Computed values

gas-phase dissociative electron attachment e⁻ + LaCl2(NMe2) → LaCl(NMe2)⁻ + Cl | B2GP-PLYP-D3(BJ)//ωB97X-D3(BJ) (remark: not checked against measurements) | thermochemical threshold at 0 K: 4.50 eV
amorphous InGaZnO4, O atom (bonded to 2 In and 2 Ga; 3.00 Å from the defect) at an O vacancy (charge 0; the missing O was bonded to 1 In, 1 Ga and 1 Zn; nearest metals In at 1.4 Å, Ga at 1.6 Å, Zn at 2.3 Å, Zn at 2.8 Å and Zn at 3.0 Å) | LAK on r2SCAN geometries (remark: such values missed their lab check; a learned potential made the glass) | electric quadrupole coupling constant C_Q of the O-17 nucleus: 2.12 MHz
gas-phase dissociative electron attachment e⁻ + AlCl2(Me-amd) → AlCl(Me-amd) + Cl⁻, Me-amd: N,N'-dimethylacetamidinato | B2GP-PLYP-D3(BJ)//ωB97X-D3(BJ) (remark: not checked against measurements) | thermochemical threshold at 0 K: 1.81 eV
amorphous organosilicate dielectric (SiCOH) with a CH₂ bridge fraction of 0.25 (model composition Si₃₂C₁₆O₄₈H₃₂), one CO2 molecule, energetically preferred site in one glass model, centered 2.9 Å from the nearest atom of the unperturbed network, closest approach O–H at 2.66 Å | r2SCAN+rVV10 (remark: not checked against measurements; the glass is a bond-switching model) | solution energy (relative to the free gas, negative if bound): -0.41 eV | vibrational zero-point contribution to the solution energy E_sol: 0.02 eV
ZrO₂ + 12.5 at.% Dy (cation basis), orthorhombic Pbca, antipolar, with 3.12% of O sites empty to balance the dopant charge, no applied stress, one SQS realization with cell contents Zr₂₈Dy₄O₆₂ | r2SCAN+rVV10 (remark: not checked against measurements; a more distorted form of the stress-free polar phase is lower) | energy referenced to the polar Pca21 structure: -17.7 meV per formula unit
fcc Ir Σ9 (221)[11̄0] symmetrical tilt grain boundary with F impurity, replacing Ir at the most compressed boundary site, coverage of one solute atom per 0.89 nm² | DFT-r2SCAN (remark: this method missed its lab check) | E_seg relative to a substitutional site in bulk Ir (negative if bound): -0.43 eV
an extra Ir atom in amorphous NbN, relaxed from the largest voids, mean over sites | DFT-r2SCAN (remark: this method missed its lab check; a learned potential made the glass; other atoms move most in some hops; the glass settled further at some sites; single hops understate the barrier to diffusion) | minimum migration energy for one hop: 1.88 eV | solution energy at the saddle point of the lowest-barrier hop, relative to bulk Ir: 2.54 eV
Ta adatom on a free-standing 1T-TiS₂ monolayer with a nearest-neighbour S divacancy across the layer, one vacancy in the top and one in the bottom face | rev-vdW-DF2 on r2SCAN+rVV10 geometries (remark: not checked against measurements; the empty opening is metastable; a trap on the path costs more to leave; assumes that the spin changes freely) | barrier to cross the sheet from its landing position: 1.22 eV
cubic GaAs, point defect Ag(Ga), net charge -2 e | DFT-HSE06 | isotropic on-site force constant of Ag: 6.2 eV/Å²
cubic Pt (space group #225), As_Pt at the (111) intrinsic stacking fault | DFT-r2SCAN (remark: not checked against measurements; a lower structure may be missing; may be too low, as whole planes slid) | E_seg at the site nearest the fault plane, negative for binding: -0.870 eV
hydrogen-passivated silicon (001) surface with 2×1 periodicity, reaction Si2H6(g) + H* → SiH3* + SiH4(g) (exchange with a surface group; the two bonds swap partners) at a surface Ge atom next to Ge, 2.36 nm² surface cell | r2SCAN+rVV10 (remark: not checked against measurements) | energy barrier measured from the adsorbed state: 2.22 eV | transition-state energy relative to the separated reactants: 1.89 eV | reverse activation energy from the adsorbed products: 2.50 eV | effective energy barrier including the desorption step (largest climb from any state to any later state): 2.22 eV
the gas-phase dissociation Si(GeH3)F3⁻ → Si(GeH3)F2⁻ + F | ωB97M-V//ωB97X-D3(BJ) (remark: not checked against measurements) | energy of dissociation at 0 K: 4.68 eV
a single Cu adatom on Ru(0001) under 1.5% of biaxial compression | RPBE (remark: the same calculation in r2SCAN+rVV10 missed its lab check on metal adatoms) | E_ads (vs. isolated atom, negative = bound): -2.767 eV
orthorhombic MoN (space group #62), point defect Ni(Mo) | PBEsol on r2SCAN geometries (remark: not checked against measurements; the perfect host can distort, which makes this less sure) | solution energy of Ni relative to bulk Ni and bulk Mo: 1.90 eV
the gas-phase abstraction Mo(N(CH3)2)4 + H → Mo(CH3NCH2)(N(CH3)2)3 + H2 | PW6B95-D3(BJ)//ωB97X-D3(BJ) (remark: the same calculation in ωB97M-V missed its lab check on activation energies; part of the path wasn't followed, so the barrier may be higher) | activation enthalpy ΔH‡ at 298 K for the doublet pathway from isolated reactants: -68.6 kJ mol⁻¹
Sr₂TiO₄ in the Ruddlesden-Popper structure with lanthanum on strontium sites and scandium on titanium sites (1 La and 1 Sc in 4 formula units), most favorable arrangement found, P1 symmetry, no external stress | DD-PBE0 on r2SCAN+rVV10 geometries (remark: not checked against measurements) | computed energy gap: 3.75 eV
3R-MoS₂, point defect Naᵢ | DFT-HSE06 (remark: a lower state may be missing; this method missed its lab check) | highest stable charge state: 1 e | lowest value of q among the stable charge states: 0.00 e
isolated Mo adatom on a pseudomorphic Co monolayer on Rh(111) | r2SCAN+rVV10 (remark: this method missed its lab check on metal adatoms; the adatom is metastable, as it's lower once it enters or rearranges the surface; it's partly embedded in the top layer; the added element's arrangement is assumed) | E_ads (vs. isolated atom, negative = bound): -4.298 eV
amorphous HfO₂ with 6.7 OH groups/nm², Hf atom (in C8H25HfN4; bonded to 4 N, and to 2 O of the surface) of reacted Hf(NMe2)4 (turned into C8H25HfN4 (with H from the slab, on Hf and O)), coverage 0.84 × 10¹⁴ cm⁻² | HSE06 ΔSCF on r2SCAN+rVV10 geometries (remark: its lab check passed, but had no case like this; one small patch, and a learned potential made the glass; its calibration, in a metal, may not carry over; other products may be lower; less sure for a transition metal in a compound) | Hf 4f7/2 binding energy (referenced to the vacuum level of the adsorbate-free surface, calibrated to one measured line): 20.60 eV
wurtzite GaN with Ca on 16.7% of the cation sites and Hf on 16.7% of the cation sites, (0001) film at +2% biaxial strain, one quasi-random Ga32Ca8Hf8N48 cell | DFT-PBEsol (remark: the same calculation in r2SCAN+rVV10 missed its lab check) | εxx^∞ (x ⊥ c): 6.44 | out-of-plane optical dielectric constant (parallel to c): 6.58
an In dangling bond (backed by two As and two O) near the interface of Al2O3 on In-terminated InAs(001), 1.0 Å into the InAs from interface 1, the upper cation-terminated (001) face of InAs against Al2O3, total charge 0, reaction: In• + H2 → In-H + H | RPBE (remark: one path at one site in one model; the released atom ends up bonded, not free; may include a change elsewhere in the stack; a carrier stays in the bands, so the reacting atoms have another charge; not checked against measurements) | activation barrier in the forward direction: 2.15 eV | reverse barrier: 0.55 eV | energy difference between final and initial states, E_f − Ei: 1.60 eV
hexagonal Pd₂Si (space group #189), point defect Fᵢ, lowest-energy site, F coordinated by 1 Si, relative to gas-phase F₂ | r2SCAN+rVV10 on rescaled r2SCAN geometries (remark: not checked against measurements) | heat of solution without zero-point correction: -1.28 eV | E_sol incl. r2SCAN ZPE: -1.26 eV
β-Si₃N₄ (space group #176), point defect C(N), N 2c site on the threefold axis, -1 charge state | DFT-HSE06 | minimum principal value of the onsite force-constant tensor Φii of the carbon atom: 8.5 eV/Å² | intermediate principal value of the onsite force-constant tensor Φii of the carbon atom: 47.0 eV/Å² | on-site force constant of C along the stiffest direction: 47.0 eV/Å²
decomposition of adsorbed SiH₂N(CH₃)₂ to adsorbed N(CH₃)₂ and adsorbed SiH₂ on the Mo(111) surface | RPBE//rev-vdW-DF2 | Ea from the adsorbed reactant: 0.49 eV